Hf$_2$Ir$_2$BiSb in #115
functional: r2SCANh
mixing enthalpy with respect to F-43m HfIrSb and F-43m HfIrBi: 2.261 meV atom⁻¹